Simulation summary

We ran r²SCAN+rVV10 on an anatase TiO₂ supercell of 16 formula units with 1 La and 1 P substituting for Ti (stress-free P1 structure, lowest-energy arrangement identified) (remark: not checked against measurements) and found that its shortest lattice constant is 3.738 Å, its middle lattice constant is 3.868 Å, its longest lattice constant is 9.800 Å, its volume per formula unit is 35.43 Å³ and its largest displacement from an ideal site is 0.75 Å.